compound, system, method, remark, ¹⁷O C_Q [MHz], quadrupolar asymmetry parameter ηQ
amorphous InGaZnO4 quenched at 270 K/ps, "O atom (of a hydroxyl; neighbours Zn at 2.00 Å (which has 4 O), In at 2.16 Å (5 O), In at 2.60 Å (6 O); H at 0.977 Å; 0.98 Å from the defect) at interstitial H (charge +1; as a hydroxyl; nearest metals Zn at 2.3 Å, In at 2.5 Å, Zn at 2.8 Å, In at 2.9 Å and Zn at 3.1 Å)", HSE06 on r2SCAN geometries, such values missed their lab check; a learned potential made the glass, -5.55, 0.61